Q: What does ωB97X-D3(BJ) give for the formation of RhH(CH2CHCH2)(GeH3)(CO)2 from Rh(CH2CHCH2)(CO)2 and GeH4 by gas-phase oxidative addition (remark: a species has a lower, rearranged form)?
A: The Hirshfeld charge of the rhodium atom in the product is 0.23 e.

Q: What does ωB97X-D3(BJ) give for the gas-phase oxidative addition Rh(hfac)(CO)2 + N2H4 → Rh(hfac)(NH2)2(CO)2 (hfac: hexafluoroacetylacetonate) (remark: a species has a lower, rearranged form)?
A: The Hirshfeld charge of the rhodium atom in the product is 0.50 e.

Q: What does ωB97X-D3(BJ) give for the gas-phase oxidative addition RhCp + HBr → RhHCpBr?
A: The Hirshfeld charge of the rhodium atom in the product is 0.29 e.

Task: estimate the ωB97X-D3(BJ) result for the formation of RhH(CH2CHCH2)(CH3O)(CO) from Rh(CH2CHCH2)(CO) and CH3OH by gas-phase oxidative addition.
Answer: Hirshfeld charge of the rhodium atom in the product 0.40 e